Computed values

We ran HSEsol on Ir₇NiSn₃Ge (Cm, No. 8) (remark: doubtful: it includes the strain energy of another functional's geometry) and found that its enthalpy of mixing ΔH_mix from the C2/m end members Ir₇NiGe₄ and Ir₇NiSn₄ is 18.84 meV atom⁻¹.